Simulation summary

crystal & space group & case & functional & remark & result \\
\hline
zinc-blende AlAs & F-43m & Se on As's site, charge +1, atom: Al with 3 As at 2.44 Å and 1 Se at 2.55 Å, 2.6 Å from the defect & r²SCAN & - & net Bader charge on Al in the ground state 2.00 e; defect-induced change in the Bader charge on aluminum 0.01 e \\
short-circuited Al(111)/Pca2_1-ZrO2(001)/Al(111) heterostructure & - & 8 cation planes thick, fcc Al strained to fit the film, abrupt single-domain model, polarization counted from cubic fluorite & PBEsol with a finer k-mesh on r²SCAN+rVV10 geometries & the same calculation in r2SCAN+rVV10 missed its lab check; the electrode is strained by up to 6.5%; includes any change in the interface's bonding & change in electron Schottky barrier height on polarization reversal (P away from minus toward the electrode) -0.21 eV \\
cluster of 4 Mg atoms on a single layer of 1T-PtSe2 & - & unreacted with the surface & HSE06+D3(BJ)//r²SCAN+rVV10 & the same calculation in r2SCAN+rVV10 missed its lab check; rests on an intact structure that is metastable against reacting with the surface; the program warned about an electronic state; the flat form isn't level & relative energy of the upright or heaped isomer with respect to the flat-lying isomer 0.22 eV \\
nitrogen diffusion toward the stepped Rh(211) surface from below & - & the most weakly bound atom of an adsorbed layer of 5.6 N atoms/nm² (4 per cell), with the others left on the surface, from its most stable site 2.15 to 4.3 Å deep to that up to 2.15 Å deep & rev-vdW-DF2 & not checked against measurements; not the effective barrier, as the route passes a lower minimum that would trap the atom & ETS − EIS without zero-point energy 1.14 eV \\
amorphous SiO2 with 4.1 OH per nm² & - & surface O atom (bonded to Si, and to V of the adsorbate; accepting an H bond from O; 0.6 Å below the adsorbate-free surface's top heavy atom; one of 2 alike) beside the adsorbed product of the step O-H* + O-VOCl2* → (O)2VOCl* + HCl (earlier: VOCl3 binds at O-H and loses Cl as HCl), coverage 0.69 per nm² & r²SCAN ΔSCF on r²SCAN+rVV10 geometries & its lab check passed, but had no case like this; one small patch, and a learned potential made the glass; the surface is metastable, as it has a lower form; the product may have lower forms & O 1s core-level binding energy (CLBE, from the surface's pre-adsorption vacuum level, aligned to one measured peak) 538.09 eV; O 1s core-level shift with respect to the substrate line -0.12 eV; O 1s initial-state shift vs. the substrate line 0.71 eV; ΔBE_final(O 1s) vs. substrate peak -0.83 eV \\
unpassivated clean AlN(10-10) surface & - & neutral As atom on N's site, 1.23 nm² cell & rev-vdW-DF2//r²SCAN+rVV10 & r2SCAN+rVV10 missed its lab check & E(top layer) − E(layer 6) -3.92 eV; ΔE_seg from layer 6 to layer 2, negative when the atom prefers layer 2 -1.38 eV; segregation energy from layer 6 to layer 4, negative if favorable -0.12 eV \\
Zn_4 on bare Ge(100)-p(2×2) with tilted (buckled) dimers & - & lowest flat-lying form & r²SCAN+rVV10 & may include a change of the surface itself & shortest Zn-Zn bond length in the cluster 2.49 Å; shortest distance to a surface Ge atom 2.43 Å; overall charge state of the cluster from Bader charge analysis 0.83 e; net spin magnetization of the cluster by Hirshfeld partitioning 0.0 Bohr magnetons; cluster adhesion energy referenced to the unrelaxed gas-phase cluster in its supported shape (positive means bound) 5.15 eV \\
RuSi & Pm-3m & in tension along [210], other stresses relaxed & PBEsol & past the first instability in r2SCAN & true tensile stress at 18.8% strain 28.3 GPa; true tensile stress at 20% strain 26.7 GPa \\
O vacancy near the interface of SiO2 with the polar basal-plane faces of 4H-SiC, model 3 & - & 2.3 Å into the amorphous SiO2 from interface 2, the C face, (000-1), of 4H-SiC against SiO2, at a site bonded to 2 Si & HSE06 & one site in one model; a metastable level; this method missed its lab check & (+2/+1) charge transition level above the VBM of 4H-SiC 0.10 eV; depth of the +2/+1 charge transition level below the conduction band edge of 4H-SiC 3.04 eV; +2/+1 trap level above the valence band edge of amorphous SiO2 2.67 eV; trap level (+2/+1) below EC of a-SiO2 4.80 eV \\
EtOH adsorbed on bare tetragonal SrTiO3(001), SrO-ended & - & coverage 0.83 per nm², reacted: split into C2H5O (on Sr) and H (on O), 1 O-H bond opened & r²SCAN+rVV10 & the real surface's reconstruction is left out & total Bader charge of the atoms originally in the adsorbate -0.22 e; vacuum-level change caused by the adsorbate 0.50 eV \\
heavily doped β-Ga2O3 (C2/m) in which Ta occupies 2.5% of the Ga positions (N_Ta = 9.5×10²⁰ cm⁻³) & - & periodic array of neutral dopants, site beside 6 O, at the undoped r2SCAN lattice, site symmetry m, no spin-orbit coupling & LAK on r²SCAN geometries & not checked against measurements & proportion of the CBM wavefunction residing on Ta 19 %; spin splitting at the bottom of the conduction band (E_minority − E_majority) 0.106 eV \\
bare θ-TaN(0001), ending in Ta & - & surface Ta atom (bonded to 3 N, and to 2 O and Cl of the adsorbate; level with the adsorbate-free surface's top heavy atom) beside reacted MoO2Cl2 (split into ClMo (on Ta), 2 × O (on Ta) and Cl (on Ta)), coverage 1.12 per nm² & PBEsol ΔSCF on r²SCAN+rVV10 geometries & its lab check passed, but had no case like this; the surface is metastable, as it has a lower form; its calibration, in a metal, may not carry over; other products may be lower & Ta 4f7/2 core-level binding energy relative to EF (calibrated against one experimental peak) 23.34 eV \\